{"compound": "cubic LAO", "system": "(111) biaxial strain, ε = +1.5%", "measured": "unstrained LaAlO3 (phase not stated): band gap = 5.8 eV", "method": "PBE", "theoretical electronic band gap [eV]": 3.4}